Simulation summary

HSE06+D3(BJ) run on HfS4V [C2/m, No. 12] finished: net moment = 0.2 μB/atom
WC run on TaCrIr6 [P4/mmm] finished: density of states within about 0.2 eV of the Fermi level = 0.676 states/eV per atom, spin polarisation near the Fermi level = 38.43 %, largest spin moment on one atom = 1.649 μB
MACE-MPA-0 (machine-learned potential) run on Pb4S3Se2Sn [I4/mmm, No. 139], +3.6% equibiaxial strain in (110), other strain components zero finished: energy relative to the unstrained cell = 22.52 meV/atom, mean in-plane stress, positive in tension = 2.938 GPa
PBEsol run on Co6BSnPb [P42/mmc] finished: net moment = 0.3 μB/atom
PBEsol run on HfSi [Cmmm] finished: density of states within about 0.2 eV of the Fermi level = 0.418 states/eV per atom, mean Fermi velocity = 5.237 10⁵ m/s
r²SCAN+rVV10 run on NiPdPt2S8 [P-1, No. 2] finished: calculated band gap = 0.0 eV
r2SCAN run on MnFe3S4 [P-42m] finished: net moment = 0.1 μB/atom
DD-r²SCANH run on cuprite (Cu2O), [110], [001] shear strain component = +2.25% finished: calculated band gap = 1.8 eV; vs expt.: unstrained Cu2O (Pn-3m): band gap = 2.1 eV (direct)
MS-B86bl run on Co2HfSn [Pm-3m, No. 221] (remark: doubtful: it includes the strain energy of another functional's geometry) finished: energy of formation = -0.4 eV/atom
PBEsol run on chalcopyrite AgGaTe2, +1.5% biaxial strain parallel to (001) (remark: doubtful: the gap is so narrow that the bands may be inverted) finished: hole mass (harmonic mean over directions) = 0.070 m_e
HSEsol run on Ni3Sn4 [C2/m, No. 12], uniaxially strained by -3.6% along [100] finished: calculated band gap = 0.0 eV; vs expt.: unstrained Ni3Sn4 (C2/m): band gap = 0 eV (metallic, no gap)
PBEsol run on Co2Fe2GaIr2Si [P-4m2, No. 115] finished: elastic constant C11 = 322.3 GPa, elastic constant C12 = 160.6 GPa, elastic constant C13 = 218.7 GPa, elastic constant C33 = 291.0 GPa, elastic constant C44 = 103.5 GPa, Poisson's ratio (Hill average) = 0.353
HSE06 run on GaInY [P-62m, No. 189] (remark: doubtful: it includes the strain energy of another functional's geometry) finished: energy of formation = -0.6 eV/atom
HSE06@PBE run on NaSbO3 [Cmcm], +2% uniaxial strain along [010], other dimensions held finished: calculated band gap = 2.3 eV; vs expt.: unstrained NaSbO3 (ilmenite, R-3): band gap = 3.6 eV
MACE-MPA-0 (machine-learned potential) run on CdO5Zn4 [I4/mmm, No. 139], -2% biaxial strain parallel to (001) finished: energy relative to the unstrained cell = 5.350 meV/atom, mean in-plane stress, positive in tension = -4.169 GPa
r2SCAN run on Hf2Ti2PdCu [Cmmm] finished: lattice constant a = 4.342 Å, lattice constant b = 11.15 Å, lattice constant c = 4.301 Å, density = 9.931 g/cm³, mean distance to the nearest neighbour = 2.795 Å, shortest distance from Cu to its first shell of neighbours = 2.799 Å